Simulation summary

compound; space group; case; functional; remark; result
AgHS; Aem2; +1.5% biaxial strain in the (100) plane; DFT (LDA); doubtful: it relaxed to a cell whose proportions differ from the given one's by over 8%; "energy difference ΔE with respect to the unstrained lattice 0.395 meV atom⁻¹; average in-plane stress (σ_xx + σ_yy)/2 (tensile > 0) 0.233 GPa"
MoW3O12; Pm; -0.8% biaxial strain in the (001) plane; DFT (PBEsol); -; "energy difference ΔE with respect to the unstrained lattice 1.719 meV atom⁻¹; average in-plane stress (σ_xx + σ_yy)/2 (tensile > 0) -2.488 GPa"
HfZrSe2Te2; Cm; +3% biaxial strain in (100), no Poisson relaxation; rVV10; -; "energy difference ΔE with respect to the unstrained lattice 15.09 meV atom⁻¹; average in-plane stress (σ_xx + σ_yy)/2 (tensile > 0) 2.727 GPa"
HRhS2; Pmn2_1; under biaxial strain of -1% in the (010) plane; PET-OMAD-S+D3(BJ) (machine-learned potential); -; "energy difference ΔE with respect to the unstrained lattice 1.457 meV atom⁻¹; average in-plane stress (σ_xx + σ_yy)/2 (tensile > 0) -1.678 GPa"
Al3P2As; I-4m2; +1.5% biaxial strain in (001), no Poisson relaxation; Hartree-Fock; -; "energy difference ΔE with respect to the unstrained lattice 5.293 meV atom⁻¹; average in-plane stress (σ_xx + σ_yy)/2 (tensile > 0) 2.958 GPa"
molybdenum; -; uniaxial strain ∥ [110]: +1%; spline MEAM (force field); -; "energy difference ΔE with respect to the unstrained lattice 1.346 meV atom⁻¹; tension-positive uniaxial stress 2.735 GPa"
MgGeP2; I-42d; +2.25% shear strain between [100] and [001]; MS1; -; "energy difference ΔE with respect to the unstrained lattice 2.630 meV atom⁻¹; shearing stress 1.170 GPa"
rock-salt MgSe; Fm-3m; -3% uniaxial strain along [111], other dimensions held; DFT (r2SCAN); -; "energy difference ΔE with respect to the unstrained lattice 7.916 meV atom⁻¹; tension-positive uniaxial stress -4.166 GPa"
Hg4CdSe2Te3; Imm2; under biaxial strain of +1% in the (010) plane; SOGGA; -; "energy difference ΔE with respect to the unstrained lattice 1.311 meV atom⁻¹; average in-plane stress (σ_xx + σ_yy)/2 (tensile > 0) 0.702 GPa"
K4SeSO6; P3m1; under biaxial strain of -2% in the (0001) plane; MS0; -; "energy difference ΔE with respect to the unstrained lattice 3.483 meV atom⁻¹; average in-plane stress (σ_xx + σ_yy)/2 (tensile > 0) -1.302 GPa"
rhombohedral BTO; R3m; +1.6% biaxial strain in (11-20), no Poisson relaxation; rigid-ion Morse (force field); doubtful; "energy difference ΔE with respect to the unstrained lattice 7.774 meV atom⁻¹; average in-plane stress (σ_xx + σ_yy)/2 (tensile > 0) 5.853 GPa"
CsRbK2Cd4As4; C2/m; uniaxial strain ∥ [001]: -1.2%; DFT (r2SCAN); -; "energy difference ΔE with respect to the unstrained lattice 1.020 meV atom⁻¹; tension-positive uniaxial stress -0.857 GPa"
In2Ga2S5Se; C2; -3% uniaxial strain along [100]; DFT (r2SCAN); -; "energy difference ΔE with respect to the unstrained lattice 5.373 meV atom⁻¹; tension-positive uniaxial stress -2.846 GPa"
Na3Li3TePo2; Imm2; +2.25% [001] uniaxial strain, lateral dimensions fixed; PBEsol+D3(BJ); -; "energy difference ΔE with respect to the unstrained lattice 1.701 meV atom⁻¹; tension-positive uniaxial stress 0.832 GPa"
Sr3CaO4; Pm-3m; -0.5% uniaxial strain along [001]; mBEEF; -; "energy difference ΔE with respect to the unstrained lattice 0.243 meV atom⁻¹; tension-positive uniaxial stress -0.924 GPa"
ordered Hg0.5Zn0.5Te; P-4m2; under biaxial strain of +1.5% in the (001) plane; Stillinger-Weber (force field); -; "energy difference ΔE with respect to the unstrained lattice 2.726 meV atom⁻¹; average in-plane stress (σ_xx + σ_yy)/2 (tensile > 0) 0.935 GPa"
CdBe3S3Se; Pmm2; +1.5% uniaxial strain along [100]; DFT (r2SCAN); -; "energy difference ΔE with respect to the unstrained lattice 1.468 meV atom⁻¹; tension-positive uniaxial stress 1.774 GPa"
GaAl2P3; I-4m2; uniaxial strain ∥ [001]: -1.2%; DFT (r2SCAN); -; "energy difference ΔE with respect to the unstrained lattice 0.913 meV atom⁻¹; tension-positive uniaxial stress -1.154 GPa"
zincblende boron phosphide; F-43m; +2% [110] uniaxial strain, lateral dimensions fixed; DFT (LDA); -; "energy difference ΔE with respect to the unstrained lattice 5.553 meV atom⁻¹; tension-positive uniaxial stress 7.572 GPa"
RuNiCuAl2; I4mm; uniaxial strain ∥ [110]: +2.4%; SevenNet-l3i5 (machine-learned potential); -; "energy difference ΔE with respect to the unstrained lattice 4.465 meV atom⁻¹; tension-positive uniaxial stress 4.680 GPa"
silicon carbide; I2_12_12_1; under biaxial strain of +0.5% in the (001) plane; vdW-DF3-opt2; -; "energy difference ΔE with respect to the unstrained lattice 0.466 meV atom⁻¹; average in-plane stress (σ_xx + σ_yy)/2 (tensile > 0) 1.482 GPa"
ordered Mg0.2Zn0.8O; I4/mmm; +1.5% biaxial strain in (100), no Poisson relaxation; rigid-ion Morse (force field); -; "energy difference ΔE with respect to the unstrained lattice 5.469 meV atom⁻¹; average in-plane stress (σ_xx + σ_yy)/2 (tensile > 0) 6.139 GPa"
AcHgO6I; P312; under biaxial strain of +1% in the (10-10) plane; DFT (r2SCAN); -; "energy difference ΔE with respect to the unstrained lattice 1.121 meV atom⁻¹; average in-plane stress (σ_xx + σ_yy)/2 (tensile > 0) 1.145 GPa"
2H delafossite cuprous aluminate; -; +1.6% biaxial strain in (10-10), no Poisson relaxation; DFT (r2SCAN); -; "energy difference ΔE with respect to the unstrained lattice 8.278 meV atom⁻¹; average in-plane stress (σ_xx + σ_yy)/2 (tensile > 0) 8.043 GPa"